First-principles data

crystal; symmetry; case; functional; remark; result
Hf₂CN; P4/nmm; (110) face, 4.6-Å-thick slab; r²SCAN; doubtful; density of states within about 0.2 eV of the Fermi level 0.334 states/eV per atom
LaO₂; P-1; -; r²SCAN; -; density of states within about 0.2 eV of the Fermi level 0.774 states/eV per atom
ZnSn₂Bi; R3m; -; GGA-PBEsol; -; "density of states within about 0.2 eV of the Fermi level 0.410 states/eV per atom; mean Fermi velocity 8.782 10⁵ m/s"
Ir₄CuAl₅; P4/mmm; -; GGA-PBEsol; -; "density of states within about 0.2 eV of the Fermi level 0.198 states/eV per atom; shear modulus (Hill average) 111.8 GPa; Young's modulus (Hill average) 286.6 GPa; elastic constant C11 355.3 GPa; elastic constant C12 146.1 GPa; elastic constant C13 166.6 GPa"
AgCu₃; P4/mmm; (110) face, 7.6-Å-thick slab; HSE03; doubtful; density of states within about 0.2 eV of the Fermi level 0.285 states/eV per atom
CaZr₄Zn₅; P4/mmm; -; vdW-DF-C09; -; density of states within about 0.2 eV of the Fermi level 0.489 states/eV per atom
Ru₂Si; Pnma; (010) face, 6.0-Å-thick slab; BEEF-vdW; -; density of states within about 0.2 eV of the Fermi level 0.996 states/eV per atom
TiWB₂; Amm2; -; r²SCAN; -; "density of states within about 0.2 eV of the Fermi level 0.191 states/eV per atom; mean Fermi velocity 4.958 10⁵ m/s"
WMo3Ru4; P-6m2; -; AM05; -; density of states within about 0.2 eV of the Fermi level 0.892 states/eV per atom
Ti2Cu3Al; P63/mmc; (10-10) surface, 12.8 Å film; r²SCAN+D3(BJ); -; "density of states within about 0.2 eV of the Fermi level 0.580 states/eV per atom; spin polarisation near the Fermi level 6.76 %; largest spin moment on one atom 1.227 μB"
Ti₄GaC₂Se; P-6m2; -; r²SCAN+D3(BJ)-ATM; -; density of states within about 0.2 eV of the Fermi level 0.257 states/eV per atom
La₃Fe₂N₃P₂; I4/mmm; -; r²SCAN; -; density of states within about 0.2 eV of the Fermi level 0.390 states/eV per atom
W2MoGe2Si4; I4mm; (110) surface, 9.1 Å film; HSE; -; density of states within about 0.2 eV of the Fermi level 0.359 states/eV per atom
Y2Pt2Bi; P4/mbm; -; BEEF-vdW; doubtful; density of states within about 0.2 eV of the Fermi level 0.418 states/eV per atom
TiNbAl; P6₃/mmc; (11-20) face, 9.2-Å-thick slab; GGA-PBEsol; -; density of states within about 0.2 eV of the Fermi level 1.001 states/eV per atom
CaRuCoSi₂; I-4m2; (100) face, 6.0-Å-thick slab; HSE; -; density of states within about 0.2 eV of the Fermi level 0.446 states/eV per atom
TaRuRhGa; I-4m2; -; AM05; -; "density of states within about 0.2 eV of the Fermi level 0.287 states/eV per atom; mean Fermi velocity 6.170 10⁵ m/s"
VGa₃; I4/mmm; -; WC; -; "density of states within about 0.2 eV of the Fermi level 0.250 states/eV per atom; mean Fermi velocity 2.211 10⁵ m/s"
W₄Ni₃; Cm; (010) face, 4.0-Å-thick slab; r²SCAN; doubtful: the cell's symmetry or starting geometry may have kept it from a lower structure; density of states within about 0.2 eV of the Fermi level 1.200 states/eV per atom
CaTaN2; R-3m; (10-10) surface, 5.4 Å film; TASK; -; density of states within about 0.2 eV of the Fermi level 0.256 states/eV per atom
hR6-calcium disilicide; -; (11-20) face, 7.7-Å-thick slab; r²SCAN; -; density of states within about 0.2 eV of the Fermi level 0.267 states/eV per atom
SrZnSn₂; P2₁/m; -; HISS; -; density of states within about 0.2 eV of the Fermi level 0.191 states/eV per atom
UMoC₂; Pnma; (001) face, 5.5-Å-thick slab; LDA+SOC; -; density of states within about 0.2 eV of the Fermi level 1.474 states/eV per atom
WIrO₄; Cmmm; (010) face, 13.4-Å-thick slab; r²SCAN; -; density of states within about 0.2 eV of the Fermi level 0.264 states/eV per atom